Calculated properties

* Na2HPO3 in P21/c, electrons: r2SCAN+SOC S (900 K, doping 1e+18 cm⁻³) -715 μV/K, S (900 K, doping 1e+19 cm⁻³) -517 μV/K, S (900 K, doping 1e+20 cm⁻³) -319 μV/K, S (900 K, doping 1e+21 cm⁻³) -127 μV/K
* hexagonal In2TeSe in P-6m2, calculated at 300 K: r2SCAN+rVV10 median group velocity vg of the heat carriers in the most thermally resistive direction 0.89 km s⁻¹, median τ of heat-carrying phonons along the direction of lowest κ 76 ps
* hexagonal CsCdBr3 in P63/mmc, free carriers (electrons): HSE06+SOC S (600 K, doping 1e+18 cm⁻³) -444 μV/K, S (600 K, doping 1e+19 cm⁻³) -250 μV/K, S (600 K, doping 1e+20 cm⁻³) -91 μV/K
* monoclinic Cu2In2SeS3 in C2: r2SCAN+SOC (remark: The undoped crystal's own electrons and holes change the coefficient by 10 μV/K or more up to 10¹⁹ per cm³ at 600 K and up to 10²⁰ at 900 K, and the second set's often at heavier doping and lower temperature too. Those values, of which some even have their sign reversed, hang on the gap, and on giving electrons and holes the same relaxation time. r2SCAN usually makes a gap too narrow. HSE06 gives these bands a gap of 1.09 eV) thermopower S (undoped, T = 300 K) -375 μV/K, thermopower S (undoped, T = 600 K) -176 μV/K, thermopower S (undoped, T = 900 K) -119 μV/K